We ran RPBE on r2SCAN+rVV10 geometries on W single atom + V_Te(top) + V_Te(bottom), same column, in free-standing 1H-MoTe2 monolayer (remark: not checked against measurements; the top is a crossing of two electronic states; leaving the opening costs more) and found that its barrier to pass through the sheet from where it lands is 0.90 eV.

When single Cd atom on freestanding pristine monolayer InSe is calculated with r2SCAN+rVV10 (remark: not checked against measurements), the barrier to pass through the sheet from where it lands is 1.63 eV.